Simulation summary

Calculations on an O vacancy in amorphous In-Ga-Zn oxide (In:Ga:Zn = 3:1:1) (168-atom sample no. 6) with DD-PBE0 + transition-state theory with r²SCAN prefactors (remark: a learned potential made the glass; not checked against measurements) yield a log10 defect diffusivity (cm²/s), 100 °C, EF at conduction band minimum, trapping at q = 0 of -23.1 and a log10 defect diffusivity (cm²/s), 200 °C, EF at conduction band minimum, trapping at q = 0 of -18.1.
With optB88-vdW//rev-vdW-DF2, we obtain for the reaction Cu(acac)2(g) + N2H4(g) → Cu(s) + 4/3 Hacac(g) + 2/3 CH3CCH(g) + 2/3 CH2CO(g) + NHNH(g) + 2/3 H2O(g) (Hacac: acetylacetone (enol), acac: acetylacetonate) (remark: this method missed its lab check, putting depositions too far uphill) a ΔEel for the reaction of 2.44 eV, a Gibbs reaction energy at 200 °C, all gases at 1 bar each of 0.31 eV, a Gibbs reaction energy at 300 °C, all gases at 1 bar each of -0.08 eV and a Gibbs reaction energy at 400 °C, all gases at 1 bar each of -0.46 eV.
With rev-vdW-DF2, we obtain for SiH3N(CH3)2 on CoSi(100) (Co/Si termination) precovered by N,N′-dimethylacetamidinate at 3.2 per nm² (1.56 nm² cell, Me-amd: N,N'-dimethylacetamidinate) (remark: this method missed its lab check on clean surfaces; it may split as it lands; the layer has a lower arrangement that the search missed) an adsorption energy ΔE_ads (exothermic negative) of -0.50 eV.
With HSE06 on r²SCAN geometries, we obtain for an O atom (bonded to 1 In and 2 Ga; 3.30 Å from the defect) at an O vacancy (charge 0; the missing O was bonded to 2 In and 1 Ga; nearest metals Ga at 1.6 Å, In at 1.7 Å, In at 2.7 Å, In at 2.9 Å and Ga at 3.4 Å) in In-Ga-O in the amorphous phase (In:Ga at. ratio 1:2) (remark: such values missed their lab check; a learned potential made the glass) a ¹⁷O NMR quadrupolar coupling parameter C_Q of 6.12 MHz.
With DFT-r2SCAN, we obtain for an O atom (bonded to 2 In and 1 Zn; 3.61 Å from the defect) at interstitial H (charge +1; as a hydroxyl; nearest metals In at 2.4 Å, Zn at 2.4 Å, In at 2.7 Å, Zn at 2.7 Å and In at 2.7 Å) in In-Zn-O in the amorphous phase (In:Zn at. ratio 1:1) (remark: such values missed their lab check; a learned potential made the glass) a ¹⁷O NMR quadrupolar coupling parameter C_Q of 4.46 MHz and a quadrupolar asymmetry of 0.69.
Calculations on an As dangling bond (backed by three Ga) with O in place of the As near the interface of HfO2 on GaAs(110) (1.1 Å into the GaAs from interface 2, the lower (110) face of GaAs against HfO2) with HISS (remark: one site in one model; shallow levels aren't counted; the defect moves or rebonds away from this site; includes a wider rearrangement of the stack) yield an equilibrium trap charge state with the Fermi level at Ev of GaAs of 0.00 e and a q (EF at GaAs CBM) of -2 e.
Calculations on the cleavage of the Si–Ge bond by HF in water for the Si(GeH3)(OH)2-GeH3 cluster model of SiGe (microsolvated by 6 extra waters, 1 mol/L etchant, associative route) with LC-ωPBE-D3(BJ)/SMD//B3LYP-D4 (remark: this method missed its lab check) yield a G_rel of the product complex (25 °C, reference: infinitely separated reactants) of -82.3 kJ mol⁻¹.
Calculations on vacancy-mediated Bi diffusion in RuAl (space group Pm-3m) (occupying the Ru lattice site, associated with a missing Ru atom) with optB86b-vdW on r²SCAN geometries (remark: not checked against measurements; may not be converged with the cell's size) yield an Eb(solute–vacancy), with Eb > 0 for attraction of 0.28 eV.
Calculations on [Ba(C2H5O7P2)(H2O)6]- (solvent: water) (tricapped trigonal prismatic, singlet, ligand bound by 3 phosphoryl O, protonated at alcohol O and phosphoryl O; ligand, in any protonation state: 1-hydroxyethane-1,1-diphosphonate) with ωB97M-V/SMD//B3LYP-D4 with 12 explicit outer waters yield a net IAO charge on the outer-sphere waters of -0.11 e.
With DFT-PBEsol, we obtain for polar orthorhombic (Pca21) Hf0.25Zr0.75O2 with La on 6.25% of the cation sites and compensating vacancies on 1.56% of the O sites (stress-free, one quasi-random Zr23Hf7La2O63 cell, single domain, axis 1 the long one and 3 along the polarization as counted from fluorite) (remark: not checked against measurements) a piezoelectric constant e33 of -1.53 C m⁻², a piezoelectric constant e31 of -1.52 C m⁻², a piezoelectric constant e32 of -1.73 C m⁻², a piezoelectric constant e15 of -0.29 C m⁻² and a piezoelectric constant e24 of 0.68 C m⁻².
With rev-vdW-DF2, we obtain for Sc(CH3NCH2)(N(CH3)2) adsorbed on Sc/Si-terminated ScSi(010) (axes c < a < b) a smallest bond length between Sc of the adsorbate and Si of the surface of 2.60 angstrom, a shortest Sc(adsorbate)–Sc(surface) bond length of 3.20 angstrom, a smallest bond length between C of the adsorbate and Sc of the surface of 2.46 angstrom, a smallest bond length between N of the adsorbate and Sc of the surface of 2.19 angstrom, a maximum Sc-C bond length within the adsorbate of 2.70 angstrom and a maximum Sc-N bond length within the adsorbate of 2.16 angstrom.
With rev-vdW-DF2, we obtain for Cu substituting for one Ti atom at a depth of 0.4 Å in Si/Ti-terminated TiSi(210) (a > c > b) (remark: this method missed its lab check on pure metals) a formation energy of substitutional Cu on the Ti site (referenced to the elemental solids) of 1.33 eV and a ΔE_seg (this site minus the equivalent site at 5.1 Å depth) of -1.53 eV.